Simulation summary

Crystal & System & Functional & Remark & Complexation free energy at 25 °C (reactant complex minus separated reactants) [kJ/mol] & Gibbs free energy of the intermediate (adduct) relative to the separated reactants at 25 °C [kJ/mol] & ΔG‡ of the second TS (Si–O scission with H transfer, 25 °C) measured from the separated reactants [kJ/mol] & Gibbs energy ΔG of the post-reactive complex relative to the reactants at infinite separation (25 °C) [kJ/mol] \\
\hline
the aqueous cleavage of the Si-O bond of Si(OH)-O at a corner of the cube Si8O12, whose other corners bear H (a cluster model of SiO2) by HF & 3 further explicit waters, etchant at 1 mol/L, associative path & ωB97M-V/C-PCM//B3LYP-D4 & this method missed its lab check & 24.7 & 30.6 & 65.6 & 11.5 \\